r²SCAN+rVV10 with HSE06 band edges gives Pbam Y4C5(100) on Fm-3m CaS(100) (remark: this method failed a lab check: a barrier's change between two metals on one substrate) an n-type SBH of 0.223 eV and a p-type SBH of 3.17 eV.